Computed values

Calculations on V3OF11 in P1, no. 1 with r²SCAN+U+rVV10 yield an electrons per atom (filled shells, V 3d) of 2.7, a band centre from the valence band top (filled shells, V 3d) of -4.22 eV, an electrons per atom (filled shells, O 2p) of 4.5, a band centre from the valence band top (filled shells, O 2p) of -3.47 eV, an electrons per atom (filled shells, F 2p) of 5.5 and a band centre from the valence band top (filled shells, F 2p) of -3.90 eV. With r²SCAN+rVV10, we obtain for C3H10N10O in P-1 an electrons per atom (filled shells, C 2p) of 2.3, a band centre from the valence band top (filled shells, C 2p) of -6.47 eV, an electrons per atom (filled shells, H 1s) of 0.5, a band centre from the valence band top (filled shells, H 1s) of -7.38 eV, an electrons per atom (filled shells, O 2p) of 4.5 and a band centre from the valence band top (filled shells, O 2p) of -3.59 eV.